## monoclinic ZrO2 (P21/c), Cl on O's site next to Sr on Zr's site, charge +3, at a 3-fold site of O, C1 symmetry
PBEsol at r²SCAN's lattice results
mean bond length d_Cl–O from the defect Cl to its 2 nearest O atoms (72-atom host supercell, 1×1×1 k-mesh): 1.731 Å